crystal  symmetry  system  theory  remark  result
MgPt2In3  R3m  -  PET-OMat-S (machine-learned potential)  without LO-TO splitting  highest phonon wavenumber at q = 0 (without LO–TO splitting) 210 cm^-1
InGa3Se2S2  P3m1  at 6 GPa  PBE+D3(BJ)  -  a 3.628 Å; c-axis lattice parameter 14.97 Å; ρ_calc 5.313 g/cm³; average nearest-neighbour interatomic distance 2.405 Å; shortest In–neighbor distance in the first coordination shell 2.464 Å; longest In–neighbour distance in the first coordination sphere 2.554 Å
Ti3Sn  Pm-3m  +0.75% uniaxial strain along [001]  PBEsol  -  mean atomic volume 17.4 Å^3/atom
fcc PtH  -  -  MACE-MPA-0 (machine-learned potential)  -  mean atomic volume 9.3 Å^3/atom